According to PBEsol on HSE06 geometries, interstitial Ta in β-Si3N4 (P63/m) (charge 0, spin 1/2, about S6 symmetry, nucleus: Ta with 6 N at 2.44 Å and 6 Si at 2.76 Å, part of the defect and with the most spin) (remark: transition-metal guests' couplings missed their lab check; much of the isotropic part may be the PAW potential's error; the PAW potential made test molecules' isotropic parts too large; the orbital term is left out, and may be large; the isotropic part lacks core polarization) has an isotropic ¹⁸¹Ta hyperfine coupling a of 1923 MHz.
At the HSE level, a substitutional Ta impurity (TaSi) in c-Si (charge 0, spin 1/2, about D2d symmetry, nucleus: Ta with 4 Si at 2.51 Å, part of the defect and with the most spin) (remark: transition-metal guests' couplings missed their lab check; much of the isotropic part may be the PAW potential's error; the PAW potential made test molecules' isotropic parts too large; the orbital term is left out, and may be large; the isotropic part lacks core polarization; in a test radical the isotropic part was over 25% off the all-electron value) shows an isotropic ¹⁸¹Ta hyperfine coupling a of -87.4 MHz.
At the PBEsol on HSE06 geometries level, interstitial Ta in monoclinic HfO2 (P21/c) (charge +2, spin 1/2, about C1 symmetry, nucleus: Ta with 7 O at 2.07 to 2.39 Å and 2 Hf at 2.54 to 2.76 Å, part of the defect and with the most spin) (remark: transition-metal guests' couplings missed their lab check; much of the isotropic part may be the PAW potential's error; the PAW potential made test molecules' isotropic parts too large; the orbital term is left out, and may be large; the isotropic part lacks core polarization) shows an isotropic ¹⁸¹Ta hyperfine coupling a of 238 MHz.